compound  space group  theory  result
N2TiZn  I-42d, No. 122  DFT (r2SCAN)  bulk modulus 172 GPa
Ag2F6Ti  P-31m, No. 162  DFT (r2SCAN)  Ti–F nearest-neighbor distance 1.88 angstrom; Ag–F nearest-neighbor distance 2.44 angstrom
Au8MgSn2  Immm, No. 71  DFT (r2SCAN)  mean interband ε″ (800–2500 nm) 66
CaF6Mn  C2/m, No. 12  r²SCAN+U  formation energy from the elements -3.21 eV/atom
Cu2Mg3Y  P6_3/mmc, No. 194  DFT (r2SCAN)  reflectance trough wavelength 520 nm; R at the reflectance dip 52 %
CdHgOSe  Pca2_1, No. 29  DFT (r2SCAN)  mean atomic volume 21.5 Å3/atom
B2K2S5  Pnma, No. 62  r²SCAN+rVV10  valence-band separation Ev1 − Ev2 0.00 eV
Cl4KMnRb  P2_1/m, No. 11  r²SCAN+U+rVV10 shifted to the HSE06 gap  threshold energy for direct absorption of 1 per micrometer 5.66 eV; calculated onset–gap separation (E_onset − E_gap) 0.35 eV; threshold energy for direct absorption of 10 per micrometer 6.61 eV; α at 589 nm (direct transitions only) 0.00 per μm; ideal solar cell efficiency for a 0.5 μm thick absorber with direct absorption only 0.0 %
Sc5Cu2Sb  I4/mcm  DFT (r2SCAN)  5p-projected electron count per Sb site in the occupied bands 4.1; centre of gravity of the occupied Sb 5p states with respect to the Fermi energy -3.35 eV
inverse Heusler Mn2CoSi  F-43m  DFT (r2SCAN)  elastic stiffness constant C11 291 GPa; elastic stiffness constant C12 106 GPa; elastic stiffness constant C44 137 GPa
C17H16HgO2S2  P2_1, No. 4  r²SCAN+rVV10  H–C nearest-neighbor distance 1.08 angstrom; C–O nearest-neighbor distance 1.25 angstrom; shortest C–C distance 1.38 angstrom; C–S nearest-neighbor distance 1.73 angstrom; Hg–C nearest-neighbor distance 2.07 angstrom
BiCa6In5  Cmmm, No. 65  DFT (r2SCAN)  ε2 at 0.5 eV excluding the intraband (Drude) term 68; ε2 at 0.75 eV excluding the intraband (Drude) term 67; ε2 at 1 eV excluding the intraband (Drude) term 40; ε2 at 1.25 eV excluding the intraband (Drude) term 26; ε2 at 1.5 eV excluding the intraband (Drude) term 18; ε2 at 2 eV excluding the intraband (Drude) term 11
AgO8Te2Y  I-4, No. 82  DFT (r2SCAN)  EFG tensor eigenvalue Vzz for Ag 0.69 ×10²¹ V/m²; ηQ(Ag) 0.00; EFG tensor eigenvalue Vzz for Y -0.35 ×10²¹ V/m²; ηQ(Y) 0.00
Ca2Rh3Ga  R-3m  DFT (r2SCAN)  4d-projected electron count per Rh site in the occupied bands 8.6; centre of gravity of the occupied Rh 4d states with respect to the Fermi energy -2.03 eV; 4s-projected electron count per Ga site in the occupied bands 1.3; centre of gravity of the occupied Ga 4s states with respect to the Fermi energy -6.96 eV; 4p-projected electron count per Ga site in the occupied bands 2.4; centre of gravity of the occupied Ga 4p states with respect to the Fermi energy -2.88 eV
KSbO2  C2/c  hybrid DFT (HSE06)  calculated E_gap 2.93 eV
Ba3O6RhSr  R-3c, No. 167  DFT (r2SCAN)  distance to the convex hull 0.0 meV/atom; atomization energy per atom 5.22 eV/atom; mass density 6.31 g/cm^3